Calculated properties

In2Ti3S8 (indium titanium sulfide) (C2/m)
functional: r²SCAN
elastic constant (C46): -11.7 GPa

W-Ni-Ir compound W5NiIr6 (Immm)
functional: r²SCAN
interband ε2 (3 eV): 26
interband ε2 (5 eV): 14

Gd(OH)2Cl (P2_1/m)
functional: r²SCAN
quadrupole coupling size (Cl): 6.87 MHz
highest NQR line (Cl): 3.77 MHz

Mg3MnO4 (magnesium manganese oxide) (Pm-3m)
functional: r2SCAN+U
electrons per atom (filled shells, Mn 3d): 5.2
band centre from the valence band top (filled shells, Mn 3d): -2.45 eV
electrons per atom (filled shells, O 2p): 5.5
band centre from the valence band top (filled shells, O 2p): -4.19 eV

CaSc2Se3 (calcium scandium selenide) (Immm)
functional: r²SCAN
formation energy: -1.9 eV per atom

Zr4Co3In16 (P4/mmm)
functional: r²SCAN
interband ε2 (3 eV): 20
interband ε2 (5 eV): 11

TlCaCrF6 (thallium calcium chromium fluoride) (Imma)
functional: r2SCAN+U
site moments (Cr): 2.39 μB

CrFe2PtN (P4/mmm)
functional: r²SCAN
magnetic moment: 0.6 μB per atom

Ca5PdO6 (calcium palladium oxide) (C2/m)
functional: r2SCAN shifted to the HSE06 gap
refractive index at 589 nm (along b): 2.06
refractive index at 589 nm (at 46° from a): 2.07
refractive index at 589 nm (at 27° from c): 2.09

AgSbSe2 (I4_1/amd)
functional: r²SCAN
nearest neighbours (Ag–Se): 2.85 Å
nearest neighbours (Sb–Se): 2.85 Å

Sr2HoReO6 (strontium holmium rhenium oxide) (Fm-3m)
functional: r²SCAN
colour CIELAB (L*): 39
colour CIELAB (a*): -1
colour CIELAB (b*): -6
colour CIELAB (C*): 7

Mg4In5Al (P4/mmm)
functional: r²SCAN
unscreened plasma energy of free electrons: 8.64 eV
least unscreened plasma energy over polarisations: 7.47 eV
lowest plasmon: 11.71 eV
plasmonic quality −ε1/ε2 at 633 nm: 1.4
sunlight absorbed by an opaque piece: 14 %
daylight through a 10 nm film: 13 %

Na3HfV2S6 (C2/m)
functional: r2SCAN shifted to the HSE06 gap
direct absorption at 589 nm: 0.23 per μm
efficiency of an ideal solar cell 0.5 μm thick by direct absorption: 21.5 %

Cs2UI5Cl (I4mm)
functional: r2SCAN+U
sizes of spin moments (with spin-orbit coupling, U): 1.80 μB

Ba-Pt compound Ba2Pt3 (Cmce)
functional: r²SCAN
plasma frequency: 2.57 eV
rms Fermi velocity: 4.90 ×10⁵ m/s
resistivity times mean free path: 39.5 ×10⁻¹⁶ Ω m²
lowest plasma frequency: 1.47 eV
highest plasma frequency: 3.22 eV
resistivity times mean free path along best axis: 27.4 ×10⁻¹⁶ Ω m²

Li-Pd-Ga compound Li3Pd2Ga3 (R3m)
functional: r²SCAN
interband ε2 (0.5 eV): 85
interband ε2 (0.75 eV): 52
interband ε2 (1 eV): 27
interband ε2 (1.25 eV): 13
interband ε2 (1.5 eV): 7.3
interband ε2 (2 eV): 5.2

La-Pt-Ga compound LaPt3Ga6 (P2_1/m)
functional: r²SCAN
nearest neighbours (Pt–Ga): 2.50 Å
nearest neighbours (Ga–Ga): 2.60 Å
nearest neighbours (La–Ga): 3.11 Å

NbS (niobium sulfide) (Pnma)
functional: r²SCAN
interband ε2 (0.5 eV): 35
interband ε2 (0.75 eV): 41
interband ε2 (1 eV): 30
interband ε2 (1.25 eV): 20
interband ε2 (1.5 eV): 18
interband ε2 (2 eV): 21

Ce2O(AsO4)2 (Cmce)
functional: r²SCAN
formation energy: -2.4 eV per atom

KEr(SeO4)2 (P-3)
functional: HSE
remark: 4f levels left out
calculated band gap: 6.0 eV

Sr2ZnIrO6 (strontium zinc iridium oxide) (P-1)
functional: r2SCAN shifted to the HSE06 gap
refractive index at long wavelengths: 2.49
electronic permittivity: 6.22
refractive index at 589 nm: 3.03
birefringence at long wavelengths: 0.061
birefringence at 589 nm: 0.235
onset of direct absorption at 1 per μm: 2.12 eV

YMg2GeN (P4/mmm)
functional: r²SCAN
interband ε2 (0.5 eV): 16
interband ε2 (0.75 eV): 12
interband ε2 (1 eV): 11
interband ε2 (1.25 eV): 11
interband ε2 (1.5 eV): 9.8
interband ε2 (2 eV): 12

RbWCl6 (rubidium tungsten chloride) (C2/c)
functional: r2SCAN+U+rVV10
sizes of spin moments (with spin-orbit coupling, W): 0.62 μB

Ni12Cu2Si7 (nickel copper silicide) (P-6)
functional: r²SCAN
states at the Fermi level per eV per atom of its element (Ni 3d): 0.36
states at the Fermi level per eV per atom of its element (Cu 3d): 0.071
states at the Fermi level per eV per atom of its element (Si 3p): 0.21